Calculated properties

| Crystal | Functional | Remark | log10 of an upper limit on the rate constant (cm³ molecule⁻¹ s⁻¹) at 100 °C in the high-pressure limit | log10 of an upper limit on the rate constant (cm³ molecule⁻¹ s⁻¹) at 200 °C in the high-pressure limit | log10 of an upper limit on the rate constant (cm³ molecule⁻¹ s⁻¹) at 300 °C in the high-pressure limit | log10 of an upper limit on the rate constant (cm³ molecule⁻¹ s⁻¹) at 400 °C in the high-pressure limit |
|---|---|---|---|---|---|---|
| the gas-phase ligand exchange NiHCl + AlH3 → NiH2 + AlH2Cl | collision-limit rate theory on PW6B95-D3(BJ)//ωB97X-D3(BJ) | not checked against measurements; no saddle was found, and the real rate may be far lower; a ground state's spin is unsure; the pair may be trapped as a complex | -9.3 | -9.3 | -9.3 | -9.2 |
| exchange reaction Ti(CH₃)₂Br₂(g) + Al(CH₃)₃(g) → Ti(CH₃)₃Br(g) + Al(CH₃)₂Br(g) | collision-limit rate theory on PW6B95-D3(BJ)//ωB97X-D3(BJ) | not checked against measurements; no saddle was found, and the real rate may be far lower | -11.7 | -11.0 | -10.6 | -10.3 |
| the gas-phase ligand exchange TiH2Br2 + SiH4 → TiH3Br + SiH3Br | collision-limit rate theory on PBE0-D3(BJ)//ωB97X-D3(BJ) | not checked against measurements; no saddle was found, and the real rate may be far lower; the pair may lose H2 instead | -26.5 | -22.7 | -20.2 | -18.4 |
| exchange reaction ZrH₃Cl(g) + BH₃(g) → ZrH₄(g) + BH₂Cl(g) | collision-limit rate theory on CCSD(T)//ωB97X-D3(BJ) | not checked against measurements; no saddle was found, and the real rate may be far lower; the pair may be trapped as a complex | -27.9 | -24.0 | -21.4 | -19.6 |